Crystal & Case & Theory & Remark & Em (3D) [eV] \\
\hline
SiC & In migration by the interstitial mechanism, 3C, charge +3 & RPA+ on r²SCAN's orbitals & this method missed its lab check & 3.60 \\